{"formula": "SnY2N", "sg": "P63/mmc", "case": "oxygen substitutional on nitrogen, 1-in-8 replacement", "xc": "MS0", "remark": "doubtful: it includes the strain energy of another functional's geometry", "substitution energy [eV]": -2.3}
{"formula": "Al2CoSi2", "sg": "C2/m", "case": "(010) face, thickness t = 5.5 Å", "xc": "DFT-HSE06", "density of states within about 0.2 eV of the Fermi energy [states/eV per atom]": 0.274}
{"formula": "NiY2As2", "sg": "P63/mmc", "xc": "r2SCAN+rVV10", "average volume per atom [A^3/atom]": 20}
{"formula": "ZrLa2CaO6", "sg": "R-3", "xc": "TASK", "calculated band gap [eV]": 5.5}
{"formula": "TiZrHfTe6", "sg": "P3m1", "case": "neutral interstitial zirconium, 36-atom host supercell", "xc": "HSE06+D3(BJ)", "density of states within about 0.4 eV of the Fermi energy [states/eV per atom]": 0.324}
{"formula": "Ag7Pd2", "sg": "P-31m", "case": "(10-10) face, thickness t = 4.3 Å", "xc": "DFT-PBEsol", "remark": "doubtful", "density of states within about 0.2 eV of the Fermi energy [states/eV per atom]": 0.298}
{"formula": "α-PbO2-type GeO2", "sg": "Pbcn", "xc": "DFT-r2SCAN", "length of lattice vector a [Å]": 4.318, "lattice parameter b [Å]": 5.332, "c [Å]": 4.780, "theoretical density [g cm⁻³]": 6.315, "average nearest-neighbor distance ⟨dNN⟩ [Å]": 1.869, "average distance from Ge to its 6 nearest neighbors [Å]": 1.896, "expt.": "GeO2 (amorphous): density 3600 kg/m³"}
{"formula": "AuBaO2", "sg": "R-3m", "case": "(10-10) face, thickness t = 10.9 Å", "xc": "DFT-r2SCAN", "density of states within about 0.2 eV of the Fermi energy [states/eV per atom]": 1.553}